Calculated properties

| Formula | Space group | Functional | Result |
|---|---|---|---|
| rhombohedral Sr<sub>3</sub>Pd<sub>2</sub> | R-3 | r²SCAN | elastic constant C<sub>11</sub> 47.8 GPa; elastic constant C<sub>12</sub> 16.9 GPa; elastic constant C<sub>13</sub> 22.0 GPa; elastic constant C<sub>33</sub> 59.6 GPa; elastic constant C<sub>44</sub> 16.5 GPa; elastic constant C<sub>14</sub> -2.0 GPa |
| Th2Zn17-type Sm<sub>2</sub>Zn<sub>17</sub> | - | r²SCAN | resistivity–mean free path product along the worst axis 20.9 ×10⁻¹⁶ Ω m² |